Calculated properties

Task: estimate the r2SCAN result for YSc5Mg6 (space group No. 71).
Answer: imaginary part of the interband dielectric function at 3 eV 7.6 and imaginary part of the interband dielectric function at 5 eV 6.8

Q: What does r2SCAN give for Ca4Pd4As3 (space group No. 15)?
A: The per-atom electron population of the occupied Pd(4d) states is 9.5, the palladium 4d band centre (filled states only, Fermi level at zero) is -3.13 eV, the per-atom electron population of the occupied As(4s) states is 1.7, the arsenic 4s band centre (filled states only, Fermi level at zero) is -11.40 eV, the per-atom electron population of the occupied As(4p) states is 4.3 and the arsenic 4p band centre (filled states only, Fermi level at zero) is -3.28 eV.